{"compound": "cubic GaAs", "system": "interstitial tantalum atom (Ta_i), net charge: +2, unpaired electrons: 3, free-carrier scattering omitted", "method": "r²SCAN + T-matrix and Boltzmann transport", "remark": "this method missed its lab check on dopants that give free carriers; the defect's scattering is probably a little low; leaves out scattering by the defect's spin or reorientation", "lattice thermal conductivity at 300 K (1e17 defects/cm³) [W/(m K)]": 42.5, "lattice thermal conductivity at 300 K (1e18 defects/cm³) [W/(m K)]": 41.9, "lattice thermal conductivity at 300 K (1e19 defects/cm³) [W/(m K)]": 37.1, "lattice thermal conductivity at 300 K (1e20 defects/cm³) [W/(m K)]": 21.0, "lattice thermal conductivity at 300 K (1e21 defects/cm³) [W/(m K)]": 7.60}
{"compound": "wurtzite AlN", "space_group": "P63mc, no. 186", "system": "interstitial platinum atom (Pt_i), neutral charge state, isotropic average", "method": "HSE06 (partly with r²SCAN force constants) + T-matrix and Boltzmann transport", "remark": "the same calculation in r2SCAN missed its lab check", "lattice thermal conductivity at 300 K (1e17 defects/cm³) [W/(m K)]": 337, "lattice thermal conductivity at 300 K (1e18 defects/cm³) [W/(m K)]": 314, "lattice thermal conductivity at 300 K (1e19 defects/cm³) [W/(m K)]": 219, "lattice thermal conductivity at 300 K (1e20 defects/cm³) [W/(m K)]": 77.0}